Simulation summary

formula & symmetry & system & theory & remark & CQ(⁵³Cr) [MHz] \\
\hline
diamond cubic Si & Fd-3m, cubic & defect pair of Au on a lattice site and a Cr interstitial defect, charge +1, spin 1, about C3v symmetry, nucleus: Cr with 9 Si at 2.49 to 2.77 Å and 1 Au at 2.59 Å, part of the defect and with the most spin & PBEsol on HSE06 geometries & not checked against measurements; may be spin-contaminated & 3.44 \\